Calculated properties

LAK on r2SCAN geometries predicts that an O atom (bonded to 1 In and 2 Ga; 2.73 Å from the defect) at an O vacancy holding two H (charge +2; as one H on metal and a hydroxyl; the missing O was bonded to 2 In and 2 Zn; nearest metals In at 1.9 Å, In at 2.1 Å, Zn at 2.4 Å, Zn at 3.1 Å and Ga at 3.6 Å) in low-density amorphous InGaZnO$_{4}$ (5.53 g/cm³) (remark: such values missed their lab check; a learned potential made the glass) has a ¹⁷O quadrupolar coupling constant C_Q of 5.25 MHz.

LAK on r2SCAN geometries gives an O atom (bonded to 2 In, 1 Ga and 1 Zn; 3.27 Å from the defect) at an O vacancy holding two H (charge +2; as one H on metal and a hydroxyl; the missing O was bonded to 1 In, 1 Ga and 2 Zn; nearest metals In at 1.8 Å, Zn at 2.0 Å, Zn at 2.2 Å, Ga at 2.4 Å and Zn at 3.6 Å) in amorphous 2:1:1 indium-gallium-zinc oxide (remark: such values missed their lab check; a learned potential made the glass) a ¹⁷O quadrupolar coupling constant C_Q of -3.10 MHz.

r2SCAN gives an O atom (bonded to 1 In and 3 Zn; 3.71 Å from the defect) at interstitial H (charge -1; as H on metal; nearest metals Zn at 1.7 Å, Zn at 1.8 Å, Zn at 2.5 Å, Zn at 2.6 Å and Zn at 3.0 Å) in non-crystalline In-Zn oxide of metal composition In:Zn = 1:3 (remark: such values missed their lab check; a learned potential made the glass; usually not the lowest form at this charge; includes a lasting rearrangement of the glass) a ¹⁷O quadrupolar coupling constant C_Q of 1.86 MHz and an EFG tensor asymmetry of 0.83.

r2SCAN with semicore states gives an O atom (bonded to 1 Ga and 2 Zn at 1.80 to 1.94 Å) (the higher in coupling of 2 such) in amorphous 1:3:2 indium-gallium-zinc oxide (no defects, quench #4) (remark: such values missed their lab check; a learned potential made the glass) a ¹⁷O quadrupolar coupling constant C_Q of 5.50 MHz.